First-principles data

Compound; Symmetry; Functional; Ratio of absorption cross-section to particle volume for a small sphere suspended in water at wavelengths of 400 to 700 nm [μm²/μm³]; Ratio of absorption cross-section to particle volume for a small sphere suspended in water at wavelengths of 700 to 1350 nm [μm²/μm³]
N₂TaY; R3̄m; r²SCAN; 49; 2.7
Al₃Ga₂Mg₃; P6₃/mmc; r²SCAN; 6.1; 1.8
Ag₆Pd₅Pt; Immm; r²SCAN; 22; 5.5
B₃MoV; Cmcm; r²SCAN; 14; 3.8
C₂Zr₃; C2/m; r²SCAN; 16; 6.7
Bi₂Rh; Pnnm; r²SCAN+rVV10; 8.4; 4.4
Y2Ag2Al3; Cmcm; r²SCAN; 22; 7.4
BaIn₃La₂; P4/mmm; r²SCAN; 23; 4.8
Ca2Yb(BO3)2; C2/m; r²SCAN; 4.8; 4.8
AlCuNiSc; F4̄3m; r²SCAN; 23; 5.8
Ir₃PtZr₄; Pm; r²SCAN; 11; 5.4
IrPdZn₄; C2/m; r²SCAN; 21; 5.1